Calculated properties

the reaction CoCl2* + Si* → CoCl* + SiCl* on Co/Si-terminated CoSi(100) precovered with 13.7 Si per nm², 1.17 nm² cell by harmonic transition-state theory on rev-vdW-DF2 (remark: this method missed its lab check on clean surfaces' barriers; it may split as it lands; the surface itself rearranges; the barrier may be too high, as the path starts above the reactants' lowest state; a lower path, on which other bonds change too, may exist; the path may rise further; the barrier may be too low, as DFT didn't follow the whole path; only an estimate, as no saddle converged) -> log₁₀(k_1/s⁻¹), forward step, per site with θ = 1 for each adsorbed reactant, T = 200 °C 0.4, log₁₀(k_1/s⁻¹), forward step, per site with θ = 1 for each adsorbed reactant, T = 300 °C 2.7, log₁₀(k_1/s⁻¹), forward step, per site with θ = 1 for each adsorbed reactant, T = 400 °C 4.3
α-In2Se3-structured In2O3 single layer, relaxed from a polar seed structure with metal-anion tetrahedra below and octahedra above by LDA (remark: not checked against measurements; another form is lower than the polar one) -> lattice const. 3.352 Å, thickness from atomic positions (z_max − z_min) 4.79 Å, z of the middle anion minus the mean metal z 0.344 Å, perpendicular 2D polarization P_⊥ (positive from bottom to top) -20.59 pC/m, ΔV (vacuum above minus vacuum below) -2.325 V
ZnSe (F-43m) with Na on 3.12% of the Zn sites (6.9×10²⁰ cm⁻³), periodic array of neutral dopants, at the undoped r2SCAN lattice, no spin-orbit coupling by LAK on r²SCAN geometries (remark: the same calculation in HSE06 missed its lab check) -> calculated shift in band-gap energy when the undoped host is given as many holes, balanced by a uniform negative background charge 0.013 eV, increase in the absorption threshold energy on adding the same number of holes to the undoped host in jellium 0.282 eV, conductivity effective mass of the undoped host with an equal hole concentration in jellium 0.721 mₑ, bare plasma energy of the undoped host with the same number of holes in jellium 1.15 eV
Si(110), with one H on each top Si atom, etch step F2(g) → F (on a further H) + F (on the site's own Si), with the surface's Si-Si (the named bond) and Si-H parted, which frees HF, with the surface's Si-Si formed (the first reaction of F2 near the Si-Si back bond of (*Si)(*SiH)2SiF), 1.25 nm² cell by RPBE//r²SCAN+rVV10 (remark: not checked against measurements) -> energy of the product state with respect to the non-interacting reactants -5.55 eV
clean amorphous HfO2 surface, O atom (bonded to H and C, and to Hf of the surface; donating an H bond to O) of intact adsorbed MeOH, adsorbed at a surface density of 0.84 × 10¹⁴ per cm² by r²SCAN ΔSCF on r²SCAN+rVV10 geometries (remark: its lab check passed, but had no case like this; one small patch, and a learned potential made the glass; at best metastable, as a reacted form is lower) -> O 1s BE (vs. E_vac of the adsorbate-free surface, one-point calibration to experiment) 538.88 eV, O 1s binding energy shift relative to the substrate peak 3.27 eV, initial-state contribution to the O 1s core-level shift relative to the substrate peak 1.91 eV, final-state component of the O 1s CLS (referenced to the substrate line) 1.36 eV
the aqueous oxidation of the Al-P bond of AlCl2(H2O)-PH2 (a cluster model of AlP) by Br2, 3 further explicit waters, etchant at 1 mol/L, multistep oxidation by ωB97M-V/SMD//B3LYP-D4 (remark: this method missed its lab check; includes the metal's uptake of water; the metal may hold too few waters) -> reactant complex (RC) electronic energy relative to infinitely separated reactants -60.1 kJ/mol, electronic energy of the intermediate relative to the separated reactants (with the bond whole and no new group other than water on the metal after the oxidant has split) -327.4 kJ/mol, second-step (Al–P bond scission) transition-state electronic energy relative to the reactants at infinite separation -319.3 kJ/mol, E_elec(PC) rel. to isolated reactants -354.3 kJ/mol
clean (110) face of InAs, reaction AsH3(g) → AsH2* + H* (dissociative adsorption; AsH2 goes to the In atom and H to the As atom) at two bonded surface atoms (bare In and bare As), cell cross-section 1.57 nm² parallel to the surface by HSE06-D3(BJ)//r²SCAN+rVV10 (remark: not checked against measurements) -> E_ads of the unreacted molecule (negative = bound) -0.75 eV, overall reaction energy, from the separated reactants to the product -0.87 eV
rutile TiO2 (space group #136), substitutional Mo impurity at the Ti site, net spin moment: 2 μB for charge 0, 3 μB for charge -1, metastable defect configuration for charge 0 by HISS (remark: the carrier changes its orbital on the way; depends on the cell's size; the host also self-traps holes; from an extrapolated curve; such barriers missed their lab check, and real ones can be far lower) -> height of the crossing point above the initial-state minimum in the configuration coordinate diagram, hole capture at q = -1 1.48 eV
GaN, defect pair of a substitutional Mn impurity at the Ga site and an interstitial Be atom, charge +2, spin 2, about Cs symmetry, nucleus: Mn with 4 N at 1.93 to 2.21 Å, part of the defect and with the most spin by PBEsol on HSE06 geometries (remark: transition-metal guests' couplings missed their lab check; the orbital term is left out, and may be large) -> isotropic ⁵⁵Mn HFC a_iso -68.9 MHz, ⁵⁵Mn anisotropic hyperfine coupling b (A∥ = a + 2b) -19.9 MHz
Co/Si-terminated CoSi2(110) surface dosed with Co(tmeda)Cl2 and then SiH3N(CH3)2 during thermal ALD of CoSi2, doses: 10 Pa for 2 s then 100 Pa for 10 s, with 5 s purges, tmeda: tetramethylethylenediamine by a mean-field microkinetic model on r²SCAN+rVV10//rev-vdW-DF2 (worse than guessing on published processes) (remark: this model missed its lab check; growth from the precursor alone may be false; the model has no sink for the precursor's carbon, so any that stays limits growth; some by-products' volatility is assumed; no growth of CoSi2, with solid C favoured; that may be false, as this functional puts deposition too far uphill; not yet steady) -> net Co gain per ALD cycle at a substrate temperature of 200 °C 0.00 atoms/nm², net Si gain per ALD cycle at a substrate temperature of 200 °C 0.0092 atoms/nm²
In-Zn-O in the amorphous phase (In:Zn at. ratio 1:3), In atom (bonded to 5 O at 2.09 to 2.20 Å), quenched, defect-free, sample ID 7 by HSE06 on r²SCAN geometries (remark: such values missed their lab check, which had only other elements; a learned potential made the glass) -> QCC C_Q for In-115 -132 MHz
adsorbate-free Rh (111) facet, surface Rh atom (bonded to H and 9 Rh; level with the adsorbate-free surface's top heavy atom; one of 6 alike) beside reacted SiH3(NEt2) (split into C4H10NSi (on Rh) and 3 × H (on Rh)), adsorbed at a surface density of 1.01 × 10¹⁴ per cm² by r²SCAN+rVV10 (remark: other products may be lower) -> Rh–H bond length 1.86 Å, lower end of the Rh–Rh bond-length range 2.61 Å, longest Rh–Rh bond 2.74 Å